Computed values

Q: What does rev-vdW-DF2 give for a CaAgF$_4$(101) slab (space group I4$_1$/a, #88) (9.9 Å film)?
A: The WF is 7.12 eV.